Calculated properties

Formula  Space group  Theory  Remark  ω<sub>max</sub>(Γ) [cm^-1]
FeRhCo2  P4/mmm  PBEsol  without LO-TO splitting  265
orthorhombic Co<sub>2</sub>PtNi<sub>4</sub>  Imm2  EAM (force field)  without LO-TO splitting  303
tetragonal Ti<sub>3</sub>Cu<sub>5</sub>  P4/mmm  SevenNet-l3i5 (machine-learned potential)  without LO-TO splitting  290
SnVS2Se2  P-3m1  rVV10  without LO-TO splitting  342